| crystal | case | method | remark | quadrupole coupling C_Q of ⁶⁷Zn [MHz] |
|---|---|---|---|---|
| amorphous Ga-Zn oxide (Ga:Zn = 1:2) | Zn atom (bonded to 4 O; 3.91 Å from the defect) (the higher in coupling of 2 such) at an O vacancy (charge +2; the missing O was bonded to 1 Ga and 3 Zn; nearest metals Ga at 2.1 Å, Zn at 2.3 Å, Zn at 2.4 Å, Zn at 2.5 Å and Zn at 3.2 Å) | HSE06 on r2SCAN geometries | such values missed their lab check; a learned potential made the glass | 27.2 |
| amorphous Ga-Zn-O with Ga:Zn = 1:5 | Zn atom (bonded to 5 O at 1.94 to 2.16 Å), pristine structure from quench run 7 | r2SCAN with semicore states | such values missed their lab check; a learned potential made the glass | 20.2 |